r2SCAN predicts that GaAl3P4 [P-43m, No. 215] has a mean longitudinal polar phonon of 57 meV.

r2SCAN predicts that TiRuSi [Pnma, No. 62] (remark: may be too low, without LO-TO splitting) has a highest phonon frequency of 445 cm-1.